Calculated properties

At the HSE level, the Sr 3d5/2 core level of Sr2Sc2Si2O in I4/mmm (remark: The crystal has few states at the Fermi level, so the lifted electron may raise that level in the supercell, and the energy with it. In r2SCAN such crystals' lines lay up to 0.8 eV above those with the electron taken out) shows a binding energy from the Fermi level of 132.36 eV.
At the r²SCAN level, the Hf 4f core level of Hf3Zn3N in Fd-3m (reference: hafnium, in space group 194) shows a binding energy from the Fermi level of 14.17 eV, a binding energy shift of -0.03 eV, an initial state part of the shift of -0.03 eV and a screening part of the shift of 0.00 eV.
According to r²SCAN, the XPS Ti 2p signal of cubic Ti3W in Fm-3m, #225 (reference: titanium, in space group 194) has a binding energy from the Fermi level of 453.38 eV, a binding energy shift of -0.42 eV, an initial state part of the shift of -0.63 eV and a screening part of the shift of 0.22 eV.
At the HSE level, the Ca 2p3/2 core level of C15 CaPd2 in Fd-3m shows a binding energy from the Fermi level of 345.34 eV.
According to r²SCAN, the Nb 3d core level of Nb5N6 in P63/mcm (reference: niobium, in space group 229) has a binding energy from the Fermi level of 204.52 eV, a binding energy shift of 2.22 eV, an initial state part of the shift of 2.18 eV and a screening part of the shift of 0.04 eV.
According to r²SCAN, the XPS Ge 3d signal of tetragonal Sc11Ge10 in I4/mmm, #139 (reference: germanium, in space group 227) has a binding energy from the Fermi level of 28.41 eV, a binding energy shift of -0.95 eV, an initial state part of the shift of -0.69 eV and a screening part of the shift of -0.25 eV.
At the r²SCAN level, the XPS Zr 3d signal of monoclinic Zr8C3N2 in C2/m, #12 (reference: zirconium, in space group 194) shows a binding energy from the Fermi level of 178.98 eV, a binding energy shift of 0.18 eV, an initial state part of the shift of -0.11 eV and a screening part of the shift of 0.28 eV.
At the r²SCAN level, the XPS B 1s signal of orthorhombic Cr2B3 in Cmcm, #63 (reference: ZrB2, in space group 191) shows a binding energy from the Fermi level of 187.68 eV, a binding energy shift of -0.22 eV, an initial state part of the shift of -0.01 eV and a screening part of the shift of -0.21 eV.
At the r²SCAN level, the XPS Zr 3d signal of cubic Zr3TiN4 in Pm-3m, #221 (reference: zirconium, in space group 194) shows a binding energy from the Fermi level of 179.58 eV, a binding energy shift of 0.78 eV, an initial state part of the shift of 0.60 eV and a screening part of the shift of 0.18 eV.
According to r²SCAN+U, the XPS V 2p3/2 signal of cubic SrVO3 has a binding energy from the Fermi level of 515.06 eV.
According to r²SCAN, the Ti 2p core level of TiVN2 in P4/mmm (reference: titanium, in space group 194) has a binding energy from the Fermi level of 455.09 eV, a binding energy shift of 1.29 eV, an initial state part of the shift of 1.28 eV and a screening part of the shift of 0.00 eV.
According to r²SCAN, the XPS Co 2p signal of orthorhombic Mn2CoGe in Imm2, #44 (reference: CoTe2, in space group 164) has a binding energy from the Fermi level of 778.28 eV, a binding energy shift of 0.22 eV, an initial state part of the shift of 0.88 eV and a screening part of the shift of -0.66 eV.